Simulation summary

rVV10 run on Bi2Au2PNCl2 (space group R3m, No. 160), at 3 GPa finished: calculated band gap E_g = 0.00 eV
HSE06@PBE run on GeSiO3 (space group Amm2, No. 38) finished: calculated band gap E_g = 3.90 eV
r2SCAN+D3(BJ) run on Cd5SnS2Se4 (space group P3m1) finished: calculated band gap E_g = 1.00 eV
HSE06@PBE run on HfZrPbCaO6 (space group I-4, No. 82) finished: calculated band gap E_g = 4.74 eV